Calculated properties

We ran PBE0-D3(BJ)//ωB97X-D3(BJ) on the gas-phase dissociation NbPhCl4 → NbCl4 + Ph (remark: not checked against measurements) and found that its ΔE_diss(0 K) is 2.07 eV.
When the gas-phase dissociation CoCp(PH3) → Co(PH3) + Cp is calculated with CCSD(T)//ωB97X-D3(BJ) (remark: not checked against measurements; some of this molecule's thresholds have a large triples correction; a ground state's spin is unsure), the ΔE_diss(0 K) is 4.44 eV.
When the gas-phase dissociation NbF4(NHtBu) → NbF4 + NHtBu is calculated with B2GP-PLYP-D3(BJ)//ωB97X-D3(BJ) (remark: not checked against measurements), the ΔE_diss(0 K) is 3.48 eV.
When the gas-phase dissociation CoCp(CO)(NCMe) → CoCp(CO) + MeCN (NCMe: acetonitrile) is calculated with r²SCAN-D4//ωB97X-D3(BJ) (remark: not checked against measurements; a ground state's spin is unsure), the ΔE_diss(0 K) is 0.90 eV.
We ran B2GP-PLYP-D3(BJ)//ωB97X-D3(BJ) on the gas-phase dissociation S(OtBu)2 → S(OtBu) + OtBu (remark: not checked against measurements) and found that its ΔE_diss(0 K) is 2.74 eV.
We ran r²SCAN-D4//ωB97X-D3(BJ) on the gas-phase dissociation S(NHMe)(NEtMe) → S(NHMe) + NEtMe (remark: not checked against measurements) and found that its ΔE_diss(0 K) is 1.83 eV.
We ran CCSD(T)//ωB97X-D3(BJ) on the gas-phase dissociation Si(NMe2)2(OMe) → Si(NMe2)2 + OCH3 (remark: not checked against measurements) and found that its ΔE_diss(0 K) is 2.92 eV.
When the isolated-molecule dissociation Pd(OH)(Me-amd) → Pd(OH) + Me-amd (Me-amd: N,N'-dimethylacetamidinato) is calculated with B2GP-PLYP-D3(BJ)//ωB97X-D3(BJ) (remark: not checked against measurements), the ΔE_diss(0 K) is 3.03 eV.